First-principles data

Calculations on tetragonal Cu4BaRaO4 (space group I-4m2) with DFT-r2SCAN yield a V/N of 17 A^3/atom.

Calculations on rhombohedral AuLiF6 (space group R-3) with DD-r2SCANH with spin-orbit coupling yield a DD-r2SCANH minimum direct gap minus fundamental gap of 0.00 eV.